DFT results

| compound | symmetry | system | theory | remark | result | experimental value |
|---|---|---|---|---|---|---|
| KMn2F5 | Imma, no. 74 | - | PBE+U | - | theoretical band gap on the k-point mesh, which may exceed the true gap (0 if below 0.1 eV) 2.04 eV | - |
| RuIrCo | Imm2, no. 44 | uniaxial strain ∥ [001]: -2.4%, transverse dimensions constant | PBE | - | mean NN distance 2.556 Å; minimum first-shell distance around Co 2.570 Å; maximum distance from Co to its first-shell neighbors 2.676 Å | - |
| rutile GeO2 | P42/mnm, no. 136 | (001) in-plane biaxial strain of +2% | HSE06@PBE | - | theoretical lowest direct band-gap energy E_dir 3.122 eV | unstrained GeO2 (rutile, P42/mnm): optical gap = 5.35 eV (direct-allowed transition) |
| Sn2Si4C3Ge3 | P3m1 | at 4 GPa | rev-vdW-DF2 | - | relative volume variation -4.742 % | - |
| GaAl2BN4 | Pm, no. 6 | external pressure of 12 GPa | PBE | - | unit-cell parameter a 4.777 Å; b 2.959 Å; c-axis lattice parameter 5.194 Å; density 4.309 g cm⁻³; mean NN distance 1.722 Å; minimum first-shell distance around N 1.548 Å | - |
| Sn2PbSi | Pmm2, no. 25 | +1.5% biaxial strain parallel to (001), zero out-of-plane strain | LDA (VWN) | doubtful | DOS within ~0.2 eV of EF 0.164 states/eV per atom | - |
| AlAgCu2 | P-3m1, no. 164 | - | EAM (force field) | without LO-TO splitting | top zone-centre optical mode 265 cm^-1 | - |
| Na3Sb | Pmm2, no. 25 | under uniaxial strain of +0.8% in the [010] direction | SCAN | doubtful | DOS within ~0.2 eV of EF 0.215 states/eV per atom; avg. Fermi velocity vF 7.056 10⁵ m/s | - |